Calculated properties

formula & space group & system & theory & remark & result & measured \\
\hline
WAl12 & Im-3 & Ti substituting for Al, 4.17% Ti & r²SCAN & - & density of states within about 0.4 eV of the Fermi level 0.367 states/eV per atom & - \\
MoWTaP3 & R3 & Cr replacing W, on 1 of 4 sublattice sites & PBEsol+DMFT & - & largest lasting moment of a d shell in the paramagnet 0.559 μB; largest instantaneous moment of a d shell 2.048 μB & - \\
Ga2PdSc3 & P4/mmm & - & SevenNet-l3i5 (machine-learned potential) & - & bulk modulus 79 GPa & - \\
GaInZnSe3Te & P1 & neutral interstitial In, 35-atom supercell, referenced to the pure elements & DFT-LDA & doubtful: it includes the strain energy of another functional's geometry & formation energy 1.53 eV & - \\
YAlO3 & Pmc21 & - & SevenNet-l3i5 (machine-learned potential) & - & formation energy -3.25 eV/atom & YAlO3 (perovskite, Pnma): formation enthalpy -1813.4 kJ/mol (298 K) \\
ordered InP0.6As0.4 & R-3m & (11-20) face, 3.9 Å thin film & HSE & doubtful: it includes the strain energy of another functional's geometry & surface energy 0.43 J/m2 & - \\
monoclinic Nb6C5 & C2/m & In substituting for Nb (site 1 of 2), 1 in 18 & MACE-MPA-0 (machine-learned potential) & - & substitution energy 4.15 eV & - \\
Mo2Nb4SiGe3 & Amm2 & - & GGA-PBEsol & - & density of states within about 0.4 eV of the Fermi level 0.648 states/eV per atom; shear modulus (Hill average) 110.2 GPa; Young's modulus (Hill average) 280.5 GPa; highest zone-centre vibration of the computed cell 411.2 cm⁻¹; energy of mixing from Nb2MoSi2 and Nb2MoGe2 in the P4/mbm structure 0.361 meV/atom; Poisson's ratio (Hill average) 0.272 & - \\
Al3NiTa2 & P6_3/mmc & (10-10) face, 4.4 Å thin film & EAM (force field) & - & surface energy 1.33 J/m2 & - \\
AuRb3K2O2Te & Pmm2 & - & GGA-PBEsol & - & transverse speed of sound in a polycrystal 1.613 km/s; elastic Debye temperature 169.8 K & - \\
TaCsAs2O8 & C2/m & - & r²SCAN & doubtful: two programs disagree under PBEsol & hole mass (harmonic mean over directions) 4.214 m_e & - \\
AgRh2Se4 & I4_1/amd & I replacing Se, on 1 of 16 sublattice sites & TM & doubtful: it includes the strain energy of another functional's geometry & substitution energy 0.08 eV & - \\
Ni2FeMn & R3m & (11-20) face, 7.3 Å thin film & GGA-PBEsol & doubtful & density of states within about 0.2 eV of the Fermi level 1.289 states/eV per atom; spin polarisation near the Fermi level -25.09 %; largest spin moment on one atom 3.185 μB & - \\
Al4PtGe & P4/mmm & (101) face, 6.9 Å thin film & HSE & - & work function 3.89 eV & - \\
CoPdGe & P4/nmm & - & r2SCAN+rVV10 & - & net magnetic moment 0.29 μB/atom & - \\
SbBO3 & - & P replacing Sb in a sheet, on 1 of 6 sublattice sites & HSE & - & lattice constant a 4.930 Å; lattice constant b 4.777 Å; height between the outermost atoms 3.828 Å; mean distance from the doped site to its 3 nearest neighbours 1.642 Å; change in area per atom 2.607 % & - \\
Hf3TaNb2C6 & C2/m & - & GGA-PBEsol & without LO-TO splitting & highest zone-center phonon frequency 704 cm-1 & - \\
Mo2S3Te & C2/m & sheet, 2 layers & rVV10 & - & electron affinity 4.97 eV & - \\
Ir5TiMg2B2 & P4/mbm & C replacing B, on 1 of 8 sublattice sites & r2SCAN+SOC & - & density of states within about 0.4 eV of the Fermi level 0.187 states/eV per atom & - \\
WTaZrHfSi2 & Pmn2_1 & - & r²SCAN & - & volume 17.1 Å³/atom & - \\
Al3Pd4Hf & R-3m & - & r²SCAN & - & density of states within about 0.4 eV of the Fermi level 0.427 states/eV per atom & - \\
PdSrP & I4_1md & B replacing P, on 1 of 10 sublattice sites & r²SCAN & - & lattice constant a 4.264 Å; lattice constant c 14.19 Å; mean distance from the doped site to its 3 nearest neighbours 2.081 Å; change in volume per atom -0.801 % & - \\
NiVGe & Pnma & (001) face, 14.0 Å thin film & LDA (VWN) & - & calculated band gap 0.00 eV & - \\
Pt2S2SeTe & P2/m & neutral missing Pt atom (next to 4 S and 2 Se), cell size N_atoms = 24 & HSE & - & density of states within about 0.4 eV of the Fermi level 0.305 states/eV per atom & - \\